Calculated properties

At the r²SCAN+rVV10 level, non-crystalline Ge–As–Te (6 at.% Ge, 39 at.% As and 55 at.% Te) (remark: a learned potential made the glass) shows a harmonic heat capacity (500 K) of 0.237 J/(g K) and a harmonic heat capacity (600 K) of 0.238 J/(g K). According to r²SCAN, a-Fe–Zr–Sc (69 at.% Fe, 19 at.% Zr and 12 at.% Sc) (remark: a learned potential made the glass) has a harmonic heat capacity (100 K) of 0.249 J/(g K), a harmonic heat capacity (150 K) of 0.320 J/(g K), a harmonic heat capacity (200 K) of 0.354 J/(g K), a harmonic heat capacity (250 K) of 0.371 J/(g K), a harmonic heat capacity (300 K) of 0.382 J/(g K) and a harmonic heat capacity (400 K) of 0.393 J/(g K). At the r²SCAN+rVV10 level, non-crystalline indium tin zinc gallium oxide (Sn/(In+Sn+Zn+Ga) = 0.24, Zn/(In+Sn+Zn+Ga) = 0.2, Ga/(In+Sn+Zn+Ga) = 0.1) (remark: a learned potential made the glass) shows a harmonic heat capacity (500 K) of 0.453 J/(g K) and a harmonic heat capacity (600 K) of 0.466 J/(g K). According to r²SCAN+rVV10, non-crystalline Ge–As–Te–Se (28 at.% Ge, 29 at.% As, 23 at.% Te and 20 at.% Se) (remark: a learned potential made the glass) has a harmonic heat capacity (500 K) of 0.281 J/(g K) and a harmonic heat capacity (600 K) of 0.283 J/(g K). At the r²SCAN level, a-Co–P (88 at.% Co and 12 at.% P) (remark: a learned potential made the glass; some cells are partly ordered) shows a harmonic heat capacity (100 K) of 0.239 J/(g K), a harmonic heat capacity (150 K) of 0.324 J/(g K), a harmonic heat capacity (200 K) of 0.369 J/(g K), a harmonic heat capacity (250 K) of 0.395 J/(g K), a harmonic heat capacity (300 K) of 0.410 J/(g K) and a harmonic heat capacity (400 K) of 0.426 J/(g K). According to r²SCAN+rVV10, non-crystalline HfLuSiON (20.3 at.% Hf, 15.8 at.% Lu, 4.5 at.% Si, 31.5 at.% O and 27.9 at.% N) (remark: a learned potential made the glass) has a harmonic heat capacity (100 K) of 0.116 J/(g K), a harmonic heat capacity (150 K) of 0.164 J/(g K), a harmonic heat capacity (200 K) of 0.202 J/(g K), a harmonic heat capacity (250 K) of 0.232 J/(g K), a harmonic heat capacity (300 K) of 0.254 J/(g K) and a harmonic heat capacity (400 K) of 0.282 J/(g K). According to r²SCAN+rVV10, non-crystalline hafnium strontium aluminum zirconium oxide (Sr/(Hf+Sr+Al+Zr) = 0.29, Al/(Hf+Sr+Al+Zr) = 0.07, Zr/(Hf+Sr+Al+Zr) = 0.06) (remark: a learned potential made the glass) has a harmonic heat capacity (100 K) of 0.143 J/(g K), a harmonic heat capacity (150 K) of 0.207 J/(g K), a harmonic heat capacity (200 K) of 0.256 J/(g K), a harmonic heat capacity (250 K) of 0.291 J/(g K), a harmonic heat capacity (300 K) of 0.317 J/(g K) and a harmonic heat capacity (400 K) of 0.350 J/(g K). At the r²SCAN+rVV10 level, non-crystalline hafnium niobium titanium lanthanum oxide (Nb/(Hf+Nb+Ti+La) = 0.27, Ti/(Hf+Nb+Ti+La) = 0.23, La/(Hf+Nb+Ti+La) = 0.2) (remark: a learned potential made the glass) shows a harmonic heat capacity (500 K) of 0.449 J/(g K) and a harmonic heat capacity (600 K) of 0.465 J/(g K). According to r²SCAN+rVV10, amorphous Ge29Ga14Se40Te17 (remark: a learned potential made the glass) has a harmonic heat capacity (500 K) of 0.292 J/(g K) and a harmonic heat capacity (600 K) of 0.293 J/(g K). According to r²SCAN+rVV10, non-crystalline tin aluminum silicon indium oxide (Al/(Sn+Al+Si+In) = 0.3, Si/(Sn+Al+Si+In) = 0.14, In/(Sn+Al+Si+In) = 0.12) (remark: a learned potential made the glass) has a harmonic heat capacity (500 K) of 0.560 J/(g K) and a harmonic heat capacity (600 K) of 0.584 J/(g K). According to r²SCAN+rVV10, non-crystalline zirconium barium titanium oxide (Ba/(Zr+Ba+Ti) = 0.33, Ti/(Zr+Ba+Ti) = 0.1) (remark: a learned potential made the glass) has a harmonic heat capacity (500 K) of 0.469 J/(g K) and a harmonic heat capacity (600 K) of 0.483 J/(g K). At the r²SCAN+rVV10 level, non-crystalline ZTO (Zn:Sn = 53:47) (remark: a learned potential made the glass) shows a harmonic heat capacity (500 K) of 0.488 J/(g K) and a harmonic heat capacity (600 K) of 0.503 J/(g K). At the r²SCAN level, non-crystalline TaN (atomic ratio Ta:N = 75:25) (remark: a learned potential made the glass; some cells are partly ordered) shows a harmonic heat capacity (100 K) of 0.101 J/(g K), a harmonic heat capacity (150 K) of 0.125 J/(g K), a harmonic heat capacity (200 K) of 0.140 J/(g K), a harmonic heat capacity (250 K) of 0.149 J/(g K), a harmonic heat capacity (300 K) of 0.156 J/(g K) and a harmonic heat capacity (400 K) of 0.165 J/(g K). At the r²SCAN+rVV10 level, non-crystalline Si$_{0.108}$B$_{0.452}$C$_{0.441}$:H (7 at.% H, ρ = 2.721 g/cm³) (remark: a learned potential made the glass; the glass is under strong stress) shows a harmonic heat capacity (100 K) of 0.138 J/(g K), a harmonic heat capacity (150 K) of 0.316 J/(g K), a harmonic heat capacity (200 K) of 0.512 J/(g K), a harmonic heat capacity (250 K) of 0.704 J/(g K), a harmonic heat capacity (300 K) of 0.880 J/(g K) and a harmonic heat capacity (400 K) of 1.17 J/(g K). According to r²SCAN+rVV10, non-crystalline Ge–Sb–Te (8 at.% Ge, 8 at.% Sb and 84 at.% Te) (remark: a learned potential made the glass) has a harmonic heat capacity (500 K) of 0.201 J/(g K) and a harmonic heat capacity (600 K) of 0.202 J/(g K). According to r²SCAN+rVV10, amorphous B46N46H8 at 2.975 g/cm³ (remark: a learned potential made the glass; the glass is under strong stress) has a harmonic heat capacity (100 K) of 0.0927 J/(g K), a harmonic heat capacity (150 K) of 0.240 J/(g K), a harmonic heat capacity (200 K) of 0.422 J/(g K), a harmonic heat capacity (250 K) of 0.614 J/(g K), a harmonic heat capacity (300 K) of 0.799 J/(g K) and a harmonic heat capacity (400 K) of 1.11 J/(g K).